HSE06@PBE predicts that a nanosheet of PbBr2 has an ionization energy of 7.49 eV.
DFT (PBE) predicts that a nanosheet of Sc3In2GaSe6Te3 (remark: doubtful) has an ionization energy of 5.25 eV.
PW91 gives a nanosheet of InS an ionization energy of 5.78 eV.
hybrid DFT (HSE06) gives a sheet of InB2N3 (+0.75% uniaxial strain in its plane, at right angles to a shortest lattice vector) an ionization energy of 5.94 eV.
LAK predicts that a nanosheet of In2GaSe2S (uniaxial strain of +1.5% parallel to the shortest primitive vector) (remark: doubtful) has an ionization energy of 6.37 eV.
DFT (PBE) predicts that a nanosheet of ZrSSe (ε_biax = +0.5% in plane) (remark: doubtful) has an ionization energy of 5.84 eV.
HSE06@PBE gives a nanosheet of MoSSe (ε_biax = +3% in plane) an ionization energy of 5.65 eV.
PW91 predicts that a nanosheet of BiGe2SbS5 (ε_biax = +1.5% in plane) (remark: doubtful) has an ionization energy of 5.58 eV.
rSCAN predicts that a nanosheet of BiScTe3 (remark: doubtful) has an ionization energy of 4.59 eV.
DFT (r2SCAN) predicts that a nanosheet of SbGaSe2Te (ε_biax = -0.5% in plane) (remark: doubtful) has an ionization energy of 4.41 eV.
hybrid DFT (HSE06) predicts that a nanosheet of GeBi2STe3 (uniaxial ΔL/L_0 = +1.5% along the in-plane direction orthogonal to a shortest lattice vector) (remark: doubtful) has an ionization energy of 5.51 eV.
DFT (PBEsol) gives a sheet of BiSbS3 (remark: doubtful) an ionization energy of 6.13 eV.
HSE06@PBE predicts that a nanosheet of WMoTe4 (ε_biax = +1% in plane) has an ionization energy of 4.90 eV.
HSE06@PBE gives a nanosheet of PbO an ionization energy of 5.70 eV.
hybrid DFT (HSE06) predicts that a nanosheet of Al2SeS (ε_biax = +3% in plane) has an ionization energy of 6.43 eV.
DFT (PBE) predicts that a nanosheet of GeSnSSe3 (remark: doubtful) has an ionization energy of 5.84 eV.